First-principles data

Q: What does r²SCAN give for the V_O-Ga_Ge associate in tetragonal GeO2 (charge-state-specific ground-state geometry) (remark: its two charges lie on unlike sites or axes; not checked against measurements)?
A: The (+/-) thermodynamic transition level above the valence band edge is 2.01 eV, the pressure derivative of the (+1/-1) level position above the valence-band maximum is 1 meV/GPa and the pressure coefficient of EC − ε(+1/-1) is 50 meV/GPa.

Q: What does r²SCAN on HSE06 geometries give for the Ti_Zr-Ca_Zr associate in monoclinic ZrO2 (charge -1, spin 1/2, about C1 symmetry, nucleus: O with 3 Zr at 2.06 to 2.15 Å, 2.74 Å from the atom with the most spin) (remark: this charge is never the stable one)?
A: The ¹⁷O quadrupolar coupling constant CQ is -0.43 MHz and the net unpaired spin inside the atomic Voronoi polyhedron is 0.025 electrons.

Q: What does HSE06 give for the F_i-Cl_C associate in 4H-SiC (C(h) site, total magnetization 1 μ_B (q = +1) and 0 μ_B (q = 0)) (remark: other motions may carry the capture; such barriers missed their lab check, and real ones can be far lower)?
A: The Eb (Marcus), electron capture, q = +1 is 0.06 eV.

Task: estimate the ωB97X-D3(BJ) result for Ga(CH3)3 + (CH3)2NNH2 → Ga(CH3N(CH3)NH)(CH3)2 + CH4 (protonolysis, gas phase).
Answer: activation entropy at 298 K and 1 bar relative to the separated reactants on the singlet surface -180.3 J/(mol K) and zero-point energy correction to the activation enthalpy from separated reactants (singlet pathway) -6.0 kJ/mol

Q: What does r²SCAN+rVV10//rev-vdW-DF2 give for CH3CHOH adsorbed on Ir(111) precovered with 3.1 acac per nm² (1.61 nm² cell, acac: acetylacetonate) (remark: the same calculation in rev-vdW-DF2 missed its lab check on clean surfaces; the layer rearranges into a higher form than its reference, and a lower one may exist; the layer has a lower arrangement that the search missed; the search may have missed a lower arrangement of the layer)?
A: The formation energy relative to CH4(g), H2O(g) and H2(g) is 1.90 eV.

Q: What does r²SCAN give for the Ga_i-In_Ga associate in beta-Ga2O3 (space group C2/m) (charge +3, on the Ga site with 4 O at 1.84 to 1.87 Å and the Ga site with 6 O at 1.94 to 2.07 Å, atom: In with 6 O at 2.08 to 2.22 Å, part of the defect)?
A: The ground-state Bader charge of In is 1.99 e.

Task: estimate the LAK on r²SCAN geometries result for an In atom (bonded to 5 O; 3.20 Å from the defect) at an O vacancy holding two H (charge 0; as two H on metals; the missing O was bonded to 1 Ga and 2 Zn; nearest metals Ga at 1.9 Å, Zn at 1.9 Å, Zn at 2.1 Å, Zn at 3.1 Å and Ga at 3.3 Å) in In-Ga-Zn oxide (amorphous, 1:1:2 metal atomic ratio) (remark: such values missed their lab check, which had only other elements; a learned potential made the glass).
Answer: quadrupole coupling constant C_Q of ¹¹⁵In 116 MHz

Q: What does HSE06 give for the Cu_i-Ga_Al associate in alpha-Al2O3 (charge +2, spin 1/2, about C1 symmetry, nucleus: Cu with 6 O at 1.90 to 2.04 Å and 2 Al at 2.24 to 2.25 Å, part of the defect and with the most spin) (remark: transition-metal guests' couplings missed their lab check; much of the isotropic part may be the PAW potential's error; the orbital term is left out, and may be large)?
A: The copper-63 isotropic hyperfine parameter is -236 MHz.

Q: What does HSE06+D3(BJ) give for Mo_Al near the interface of monolayer MoS2 capped with amorphous Al2O3 (z = 5.0 Å into a-Al2O3 (z = 0 at interface 1), bonding neighbors: 4 O) (remark: one site in one model)?
A: The total spin magnetization in charge state +2 is 1 μ_B, the shortest interatomic distance from the Mo atom to a bonded neighbour, O, charge state +2 is 1.702 Å, the Q(Mo) from IAO analysis, charge state +2 is 1.87 e and the maximum Hirshfeld spin moment on a single atom (Mo), charge state +2 is 0.81 μ_B.

Q: What does PBEsol ΔSCF on r²SCAN+rVV10 geometries give for an N atom (bonded to 2 C and Zr) of intact adsorbed Zr(NMe2)4 on bare (001) surface of C54-TiSi2 (surface coverage 0.64 nm⁻²) (remark: not checked against measurements; the thin slab distorts; the surface is metastable, as it has a lower form; a bond of the surface opens; the hole is probably overscreened in this small cell; a charge-transfer final state, so the main line may lie higher)?
A: The N 1s BE shift (adsorbate-free surface WF added, ref. N bonded to 2 C and Zr in TDMAZ gas) is -0.80 eV.

Q: What does PBEsol ΔSCF on r²SCAN+rVV10 geometries give for a surface Hf atom (bonded to 6 O, and to O of the adsorbate; 1.2 Å below the adsorbate-free surface's top heavy atom) beside reacted tBuOH (split into C4H9O (on Hf) and H (on O)) on clean monoclinic HfO2(-111) slab (surface coverage 0.76 nm⁻²) (remark: its lab check passed, but had no case like this; other products may be lower; less sure for a transition metal in a compound)?
A: The Hf 4f7/2 core-level shift with respect to the substrate line is -0.37 eV.

Task: estimate the rev-vdW-DF2 result for TaCl5 adsorbed on Si-terminated TaSi2(10-12) precovered with 6.5 I per nm² (1.53 nm² cell) (remark: this method missed its lab check on clean surfaces; the surface itself rearranges; an adsorbed state may be short-lived; the search may have missed a lower arrangement of the layer).
Answer: surface binding energy of the adsorbate, Eb (negative if bound) -0.52 eV

Task: estimate the PBE0-D3(BJ) on r²SCAN+rVV10 geometries result for the reaction Nb-O + HBr → Nb-Br + H-O of one molecule with one Nb-O bond in amorphous Nb2O5 (at one 3.39 Å bond picked for a low transition state, with the attacked Nb bonded to 5 O, and the leaving O to 2 Nb at angles of 113° and 134° to the bond) (remark: a learned potential made the glass).
Answer: calculated zone-center band gap of the bare supercell before adding the molecule 5.05 eV

Q: What does r²SCAN give for amorphous NbN with one added Sn atom (relaxed from the largest voids, site-averaged) (remark: this method missed its lab check; a learned potential made the glass; the glass settled further at some sites; single hops understate the barrier to diffusion)?
A: The migration barrier of the lowest-energy single hop, relative to its starting site is 1.91 eV.

Task: estimate the r²SCAN ΔSCF result for an O atom (of a hydroxyl; neighbours Zn at 2.09 Å (which has 5 O), In at 2.21 Å (6 O), In at 2.39 Å (6 O); H at 0.972 Å; 0.97 Å from the defect) at interstitial H (charge -1; as a hydroxyl; nearest metals In at 2.5 Å, In at 2.6 Å, Zn at 2.6 Å, Zn at 2.7 Å and Zn at 2.7 Å) in In-Ga-Zn oxide (amorphous, 3:1:2 metal atomic ratio) (remark: a learned potential made the glass; metals trap two of the electrons, and in HSE06 such forms are almost never as stable as charge +1; includes a lasting rearrangement of the glass; without the cell's charged background, about 0.2 eV higher per unit of positive charge).
Answer: XPS chemical shift ΔEb of the O 1s level relative to its mean in the defect-free film 1.38 eV

Q: What does r²SCAN+rVV10//rev-vdW-DF2 give for the surface reaction NH2(a) → NH(a) + H(a) on the Si termination of HfSi(210) (unit cell axes b < c < a) (remark: the same calculation in rev-vdW-DF2 missed its lab check)?
A: The Ea from the adsorbed reactant is 1.03 eV.

Q: What does rev-vdW-DF2 with HSE06 band edges give for the point defect Ta_i in rhombohedral BaTiO3 (using elemental reference phases for the atomic chemical potentials) (remark: a lower state may be missing; the guest may have taken a host atom's site; not checked against measurements)?
A: The defect formation energy E^f for a mid-gap Fermi level is -0.01 eV and the thermodynamically stable charge state at EF = E_VBM + Eg/2 is 4 e.

Q: What does r²SCAN give for interstitial Si near the interface of SiO2 on Si(001) (model 3) (5.4 Å into the Si from interface 1, bonded to 4 Si at charge +2, bonded to 4 Si at charge -1, Fermi level at the VBM of Si, against Si) (remark: one site in one model; the defect moves or rebonds away from this site; not checked against measurements)?
A: The formation energy of the defect with charge q = 0 is 3.99 eV and the formation energy of the defect with charge q = -1 is 4.94 eV.

Task: estimate the LC-ωPBE-D3(BJ)/SMD//B3LYP-D4 result for Si–O bond breaking by H2O in aqueous solution for Si(CF3)(OH)2–OSiH3, a cluster model of a low-k dielectric film or silane monolayer (pure water, 3 explicit water molecules added, via the associative pathway) (remark: this method missed its lab check; in ωB97M-V/SMD it lies below a neighboring minimum, so is no barrier from that side).
Answer: ΔG‡(TS2, H transfer) measured from the separated reactants at 25 °C 36.2 kJ/mol and free energy of the H-transfer transition state TS3 relative to the isolated reactants at 25 °C 35.4 kJ/mol

Task: estimate the PBE0-D3(BJ) on r²SCAN+rVV10 geometries result for one H2O molecule in non-crystalline MgSiO3 (at one cell's bottleneck, in a ring of 2 Mg, 5 Si and 7 O atoms, centred 1.75 Å from the nearest atom of the undisturbed glass, closest contact H to O 1.85 Å) (remark: not checked against measurements; a learned potential made the glass; for the intact gas, which may also react with the glass; one of the path's saddles is unconfirmed, so the barrier may be too low; a lower path may be missing).
Answer: permeation activation energy EP (maximum along the most favorable pathway through the glass, measured from the free gas) 1.27 eV and percolation barrier for diffusion through the glass, measured from the deepest site 2.08 eV

Q: What does r²SCAN on HSE06 geometries give for the N_O-Hf_La associate in hexagonal La2O3 (space group P-3m1) (charge +1, spin 1/2, on the O site with 6 La at a mean 2.73 Å, about C1 symmetry, nucleus: O with 1 Hf at 2.12 Å and 3 La at 2.47 to 2.58 Å, 2.63 Å from the atom with the most spin) (remark: this charge is never the stable one; in a test radical the isotropic part was over 25% off the all-electron value)?
A: The ¹⁷O isotropic hyperfine coupling constant is -25.7 MHz and the electron–nuclear dipolar coupling constant T for ¹⁷O (A∥ = A_iso + 2T) is -13.7 MHz.

Task: estimate the LAK on r²SCAN geometries result for an O atom (bonded to 3 In and 1 Zn at 2.00 to 2.27 Å) in a-In-Zn-O (cation ratio In:Zn = 5:1) (undefected host, quenched structure no. 4) (remark: such values missed their lab check; a learned potential made the glass).
Answer: ¹⁷O quadrupole coupling constant (C_Q) 3.19 MHz

Task: estimate the PBEsol ΔSCF on r²SCAN geometries result for N on O's site next to Ta on Hf's site in HfZrO4 (space group Pc) (polar orthorhombic phase, Hf and Zr in alternate (001) planes, charge 0, on the O site with 2 Hf at 2.13 to 2.25 Å and 2 Zr at 2.13 to 2.26 Å, atom: Zr with 6 O at 2.05 to 2.28 Å and 1 N at 2.12 Å, 2.1 Å from the defect) (remark: such values missed their lab check, which had only other elements).
Answer: Zr 3d core-level shift relative to the perfect crystal -0.36 eV

Task: estimate the rev-vdW-DF2 result for HI adsorbed on Ru(0001) precovered with 1.9 (MeCp) per nm² (1.59 nm² cell) (remark: this method missed its lab check on clean surfaces; an adsorbed state may be short-lived; the clean surface's cell may differ in width).
Answer: weakening of adsorption relative to the clean surface (positive if weaker) -0.01 eV